DFT results

HSE06 gives LaRhAs [I4_1md] ((001) in-plane biaxial strain of -1.5%) (remark: without LO-TO splitting) a highest optical phonon frequency at Γ of 248 cm⁻¹. MACE-MPA-0 (machine-learned potential) predicts that In2Ge2S7 [Fd-3m] (remark: without LO-TO splitting) has a highest optical phonon frequency at Γ of 288 cm⁻¹.